Calculated properties

crystal; symmetry; method; result; observed
Cs1 Fe1 O4 Ti1; Ima2, No. 46; r2SCAN; "largest atomic moment 3.51 μB; magnetisation 0.00 T; lead of parallel spins over the best other order -310 meV per magnetic atom"; -
Cd3 I3 Sb1; Pmm2, No. 25; r2SCAN+rVV10; volume 39 Å³/atom; -
Pt2Te3Se; P-3m1; r2SCAN+rVV10; volume 24 Å³/atom; -
Ge1 N1 U1; Cmcm, No. 63; PBE; magnetic moment 0.4 μB/atom; -
Be1 N2 Si1; Pmc21, No. 26; r2SCAN; bulk modulus 243 GPa; -
Cl5 Fe1 K1 Rb1; Pmmm, No. 47; r2SCAN+U; formation energy -1.7 eV/atom; -
Sr3SiO5; I4/mcm; DD-r2SCANH with spin-orbit coupling; excess of the least direct gap over the band gap by DD-r2SCANH 0.02 eV; -
Ag3 P1 S3; R3, No. 146; r2SCANh; volume 21 Å³/atom; -
CaCl2; Fm-3m; r2SCAN, of the electrons alone, at long wavelengths; "refractive index 1.723; birefringence 0.000"; CaCl2 (hydrophilite, Pnnm): refractive index 1.605 (at 589 nm)
H1 Li1 S1; I222, No. 23; r2SCAN; magnetic moment 0.0 μB/atom; -
Al3 Gd2 Rh1; P63/mmc, No. 194; PBE, from the elastic constants; "longitudinal sound speed of a polycrystal 4.86 km/s; shear sound speed of a polycrystal 2.84 km/s; Debye temperature from the elastic constants 346 K"; -
delafossite AgTaN2; R-3m; r2SCAN+rVV10; magnetic moment 0.0 μB/atom; -